formula & symmetry & case & method & remark & result \\
\hline
scandium-doped HfO2, monoclinic P21/c polymorph, 12.5% cation-site substitution, 3.12% of O sites vacant as compensation & - & lattice-matched to the polar phase's (001) plane under +2% biaxial strain, own minimum-energy orientation, cation disorder from a single Hf28Sc4O62 SQS & PBEsol & not checked against measurements & average clamped static dielectric constant 17.8; out-of-plane static dielectric constant at constant strain, long and twofold axes lying in the film plane 19.5; tr(ε_∞)/3 4.86; smallest principal component of the clamped static dielectric tensor 15.4; middle principal static relative permittivity at fixed strain 18.3; greatest principal value of the static relative permittivity tensor at zero strain change 19.7 \\
tetragonal polymorph of HfO2 (P42/nmc) & - & on a (101) polar-phase template at -2% epitaxial strain, each phase in its own minimum-energy orientation & PBEsol & not checked against measurements & tr(ε_∞)/3 5.18 \\
ZnF2(110) & - & reaction Zn* + F* + Ga(NMe2)3(g) → Zn(NMe2)* + GaF(NMe2)2(g) at a top Zn atom (originally bonded to 5 F), 1.65 nm² surface cell & RPBE//r²SCAN+rVV10 & not checked against measurements & reaction energy of the ligand's uptake 0.88 eV \\
gas-phase reaction AuMe(vtms) → AuMe + SiMe3(vinyl) & - & vtms: vinyltrimethylsilane & ωB97M(2)//PBE0-D3(BJ) & this method missed its lab check & DH_298 (bond dissociation enthalpy) 136.4 kJ mol⁻¹ \\
amorphous Si3N4 with 4.3×10¹⁴ cm⁻² NH2 and 4.3×10¹⁴ cm⁻² NH & - & reaction NH2* + PhCOOH → C7H5O2* + NH3 (PhCOOH = benzoic acid), supercell area 1.16 nm², p_gas = 10 Pa & transition-state theory on ωB97M-V//r²SCAN+rVV10 & not checked against measurements; its edge-sharing tetrahedra may be unusually reactive; one patch of a glass that a learned potential made; the slab has a lower form & Arrhenius activation energy for desorption of the gaseous product at 250 °C 0.20 eV; base-10 logarithm of the product desorption rate constant in s⁻¹ at 250 °C 13.0 \\
gas-phase dissociative ionization e⁻ + AlMeBr2 → AlMeBr⁺ + Br + 2 e⁻ & - & - & B2GP-PLYP-D3(BJ)//ωB97X-D3(BJ) & not checked against measurements & thermodynamic threshold energy at 0 K 11.14 eV \\
Al adatom on the (311) surface of fcc Al & - & unreconstructed & r²SCAN & not checked against measurements; a lower path may exist; no saddle was resolved above the path's highest minimum; the saddle point is unconfirmed & jump attempt frequency across [0-11] in Vineyard's harmonic transition state theory 11 THz; TS imaginary frequency, magnitude, across [0-11] 2.5 THz \\
breakup of surface-bound Ti(CH3CH(CH2)CH3)Br3 into TiBr3 and CH3CH(CH2)CH3 adsorbates on aluminum-terminated gamma-TiAl(110) & - & - & rev-vdW-DF2 & - & Ti-C bond length in the transition state (breaking bond) 3.31 Å; rigid-slab imaginary frequency at the first-order saddle point, given as a positive number 17 cm^-1; Bader charge on the adsorbate in the transition state (net) -1.68 e; ZPE correction to the forward barrier -0.01 eV \\
amorphous gallium zinc oxide with an atomic Ga:Zn ratio of 5:1 & - & Ga atom (neighbours O at 1.81, 1.83 and 1.86 Å; nearest metal Ga at 2.76 Å; 1.86 Å from the defect) at an O vacancy (charge +1; the missing O was bonded to 3 Ga; nearest metals Ga at 1.5 Å, Ga at 1.9 Å, Ga at 2.2 Å, Ga at 3.2 Å and Ga at 3.6 Å) & LAK on r²SCAN geometries & not checked against measurements; a learned potential made the glass; the isotropic part lacks core polarization; this form is never the stable one in HSE06 & isotropic hyperfine coupling a_iso of gallium-69 927 MHz; smallest-magnitude principal component of the ⁶⁹Ga HFC tensor 867 MHz; intermediate-magnitude principal value of the ⁶⁹Ga hyperfine tensor 870 MHz; largest-magnitude ⁶⁹Ga A-tensor principal component 1046 MHz \\
Al on Ru's site in a stack of amorphous Al2O3 between Ru(0001) electrodes & - & at interface 1, in the electrode monolayer next to the oxide, with 1 O–defect and 9 Ru–defect bonds, 10.5×10¹³ cm⁻² & PBEsol & one site in one model & Bader charge of the Al atom 1.96 e \\
the reaction Mo(EtCp)2* + O* → Mo(cyclo[C(CHCH3)CHCHCHCH])(EtCp)* + OH* on Mo(110) & - & - & rev-vdW-DF2 & this method missed its lab check; the barrier may be too low, as DFT didn't follow the whole path & energy barrier measured from the isolated adsorbed reactants 2.01 eV \\
the aqueous conversion of [Ga(C6H4O2)(H2O)4]⁺ (octahedral, singlet, ligand bound by 2 phenolic O) to [Ga(C6H5O2)(OH)(H2O)4]⁺ (octahedral, singlet, ligand bound by 1 phenolic O, protonated at phenolic O) & - & balanced by liquid water; ligand, in any protonation state: catecholate & r²SCAN-D4/SMD//B3LYP-D4 with no outer waters & not checked against measurements & standard-state Gibbs free energy change (25 °C) 31.7 kJ mol⁻¹ \\
SiF2 adsorbed on amorphous Al2O3 with 7.2 OH per nm² & - & coverage 0.90 per nm², intact & RPBE-D3//r²SCAN+rVV10 & not checked against measurements; one small patch, and a learned potential made the glass; the surface is metastable, as it has a lower form; a bond of the surface opens & adsorption energy E_ads (negative = exothermic) -1.40 eV \\
Zr at the (10-11)[1-210] symmetric tilt grain boundary in hcp Ru & - & one solute atom per 0.66 nm² & r²SCAN & this method missed its lab check & E_seg at the most favorable segregation site, relative to a substitutional site in bulk Ru (negative if bound) -0.59 eV \\
GaInZnO4 & R3m & yttrium substituting for zinc (Y_Zn), single-mode RTA at T = 300 K, ordered approximant, net defect charge +1 e, 1×10²⁶ defects/m³, e-ph scattering omitted & PBEsol (partly with r²SCAN force constants) + T-matrix and Boltzmann transport & the same calculation in r2SCAN missed its lab check on dopants that give free carriers; the defect's scattering is probably a little low; the real, disordered material conducts heat much less well & cut-off frequency below which phonon modes account for 50% of the lattice heat conduction 1.4 THz; phonon mean free path (MFP) at which cumulative κ reaches 50% of the total 210 nm \\
the gas-phase dissociative ionization e⁻ + TiS → Ti⁺ + S + 2 e⁻ & - & - & PBE0-D3(BJ)//ωB97X-D3(BJ) & not checked against measurements & thermodynamic threshold energy at 0 K 11.32 eV \\